formula; case; method; remark; result
gaseous TiF4(PMe3); name: tetrafluoro(trimethylphosphine)titanium; PBE0-D3(BJ)//ωB97X-D3(BJ); not checked against measurements; "VIE 9.53 eV; ionization energy (adiabatic, cation in loosely held pieces) 8.07 eV; E(neutral) − E(anion) with both at the neutral equilibrium geometry 0.26 eV; adiabatic electron affinity (AEA) 1.06 eV; anion vertical detachment energy 1.89 eV"
gaseous InH(NMe2); name: (dimethylamido)hydridoindium; ωB97M-V//ωB97X-D3(BJ); not checked against measurements; "VIE 7.58 eV; adiabatic ionization energy 6.45 eV; E(neutral) − E(anion) with both at the neutral equilibrium geometry 1.16 eV; adiabatic electron affinity (AEA) 1.67 eV; anion vertical detachment energy 1.96 eV"
gaseous HfCp2(OMe); name: bis(cyclopentadienyl)(methoxo)hafnium; B2GP-PLYP-D3(BJ)//ωB97X-D3(BJ); not checked against measurements; "VIE 5.42 eV; adiabatic ionization energy 5.36 eV"
gaseous GaCl2(NMe2); name: dichloro(dimethylamido)gallium; B2GP-PLYP-D3(BJ)//ωB97X-D3(BJ); -; VIE 8.83 eV
gaseous Ni(CO); name: carbonylnickel; B2GP-PLYP-D3(BJ)//ωB97X-D3(BJ); "not checked against measurements; the double hybrid and the other functionals disagree"; VIE 8.94 eV
gaseous GeCl3(OiPr); name: trichloro(isopropoxy)germane; B2GP-PLYP-D3(BJ)//ωB97X-D3(BJ); not checked against measurements; "VIE 10.79 eV; E(neutral) − E(anion) with both at the neutral equilibrium geometry 0.13 eV; adiabatic electron affinity (AEA) 1.55 eV; anion vertical detachment energy 3.26 eV"
gaseous RhCp(CO)(SMe2); name: carbonyl(cyclopentadienyl)(dimethyl sulfide)rhodium; PBE0-D3(BJ)//ωB97X-D3(BJ); not checked against measurements; "VIE 6.57 eV; adiabatic ionization energy 6.32 eV; adiabatic electron affinity (AEA) 0.01 eV; anion vertical detachment energy 0.82 eV"
gaseous PMe2(SMe); name: (methanethiolato)dimethylphosphine; PBE0-D3(BJ)//ωB97X-D3(BJ); not checked against measurements; "VIE 8.31 eV; adiabatic ionization energy 7.53 eV"
gaseous Co(acac); name: (acetylacetonato)cobalt; PBE0-D3(BJ)//ωB97X-D3(BJ); not checked against measurements; "VIE 6.62 eV; adiabatic ionization energy 6.45 eV; E(neutral) − E(anion) with both at the neutral equilibrium geometry 0.38 eV; adiabatic electron affinity (AEA) 0.46 eV"
gaseous NbF2; name: niobium difluoride; r2SCAN-D4//ωB97X-D3(BJ); not checked against measurements; "VIE 8.46 eV; adiabatic ionization energy 8.28 eV; E(neutral) − E(anion) with both at the neutral equilibrium geometry 0.69 eV; adiabatic electron affinity (AEA) 0.71 eV; anion vertical detachment energy 0.75 eV"
gaseous MoOBr2; name: dibromooxomolybdenum; B2GP-PLYP-D3(BJ)//ωB97X-D3(BJ); not checked against measurements; "VIE 8.94 eV; adiabatic ionization energy 8.72 eV; E(neutral) − E(anion) with both at the neutral equilibrium geometry 2.02 eV; adiabatic electron affinity (AEA) 2.14 eV; anion vertical detachment energy 2.17 eV"
gaseous SnH2(OH2); name: aquadihydridotin; PBE0-D3(BJ)//ωB97X-D3(BJ); not checked against measurements; "VIE 8.17 eV; ionization energy (adiabatic, cation in loosely held pieces) 7.11 eV; E(neutral) − E(anion) with both at the neutral equilibrium geometry 0.27 eV; EA_ad (anion is a loosely bound fragment complex) 1.18 eV; negative-ion vertical detachment energy (ion made up of loosely held fragments) 1.63 eV"